Computed values

HSE06+D3(BJ) run on HfZr2Se3Te3 (P31m, No. 157) (remark: doubtful: it includes the strain energy of another functional's geometry) finished: E_mix (ref. ZrSeTe and HfSeTe, both P3m1) = 0.161 meV per atom